{"formula": "4H-silicon carbide", "case": "carbon vacancy (V_C), on the quasi-cubic site of C, net spin 1 μB at charge +1 and 0 μB at charge 0, in a metastable form at charge 0", "xc": "HSE06", "(+/0) donor level above the valence band [eV]": 1.75, "(+/0) donor level below the conduction band [eV]": 1.39}
{"formula": "C_BV_N in an unsupported honeycomb BN monolayer (h-BN)", "xc": "HSE06", "remark": "an unsure charge correction; such values missed their lab check", "(−/2−) double acceptor level above the valence band [eV]": 6.18, "ε(-1/-2) vs. vacuum [eV]": -0.39}